{"compound": "Zr2CO", "space_group": "R-3m", "method": "HSE06", "volume per atom [A^3/atom]": 12}
{"compound": "Mg2Sn2P3As", "space_group": "C2", "method": "GGA-PBEsol", "electron effective mass [mₑ]": 0.11}
{"compound": "HgRuMo", "space_group": "I4mm, #107", "method": "r²SCAN", "E_form [eV/atom]": 0.3}
{"compound": "MoCr8", "space_group": "I4/mmm", "method": "WC", "DOS near EF (about ±0.2 eV) [states/eV per atom]": 0.697}
{"compound": "CaLaIn4", "space_group": "Imm2", "system": "-3% uniaxial strain along [100]", "method": "PET-MAD-S 1.6 (machine-learned potential)", "volume per atom [A^3/atom]": 27}
{"compound": "GaVF6", "space_group": "R-3, #148", "method": "GGA-PBEsol", "volume per atom [A^3/atom]": 12}
{"compound": "PtPdCo4", "space_group": "F-43m", "method": "PBEsol+DMFT", "calculated band gap [eV]": 0.0}
{"compound": "BiSbTe3", "space_group": "P2/m", "system": "at 0.5 GPa", "method": "optB88-vdW", "volume per atom [A^3/atom]": 35}